DFT results

According to r²SCAN, SrLaY2Ru in P4/mmm has an absolute value of the nuclear quadrupole coupling constant of lanthanum of 14.2 MHz, a frequency of the uppermost La NQR line of 3.04 MHz, an electric field gradient V_zz at Y of -11.6 ×10²¹ V/m², an yttrium electric field gradient (EFG) asymmetry parameter of 0.08, an electric field gradient V_zz at Ru of 1.71 ×10²¹ V/m² and a ruthenium electric field gradient (EFG) asymmetry parameter of 0.00.